DFT results

formula & symmetry & case & theory & result \\
\hline
GaInSc$_2$N$_4$ & I4/mmm & Cd dopant on a Ga site ($\mathrm{Cd_{Ga}}$), 1 in 4 & DFT (PBE) & cell length a 4.538 Å; unit-cell edge length c 9.144 Å; average nearest-neighbor distance at the 6-coordinate dopant site 2.389 Å; relative change in volume per atom 2.289 % \\
ordered Ga$_{0.2}$Al$_{0.8}$As & Cm & - & DFT (PBEsol) & volume per atom 23 Å³ per atom \\